Simulation summary

Compound, Symmetry, Case, Theory, Result
RhAgTe4, P2/m, "Cd substituting for Ag, 1 in 4", GGA-PBEsol, substitution energy -0.17 eV
Ca2ZnGa7, P-4m2, "neutral Ga-on-Ca antisite, 30-atom cell, from the pure elements", PET-OMAD-S (machine-learned potential), E_f 2.44 eV
Sr4Ca3Au2, "C2/m, #12", -, AM05, cell volume per atom 37.4 A^3/atom
PtNiCu3, "C2, #5", "Pd_Ni defect, 1/7 substitution", r2SCAN meta-GGA, DOS near EF (about ±0.4 eV) 0.825 states/eV per atom
Ni3GeSi(11-20), "P-6m2, #187", film 9.5 angstroms in thickness, r²SCAN+rVV10, vacuum work function 5.05 eV
In2GaTe3, C2/m, "(100) surface, 19.2 Å film", r2SCAN meta-GGA, DOS near EF (about ±0.2 eV) 0.382 states/eV per atom
Mg2HgZnS4, "I-42m, #121", -, SCAN+rVV10, me* 0.22 m_e
V7Ni, "I4/mmm, #139", "Mn_Ni defect, 1/4 substitution", HSE06 hybrid DFT, DOS near EF (about ±0.4 eV) 0.776 states/eV per atom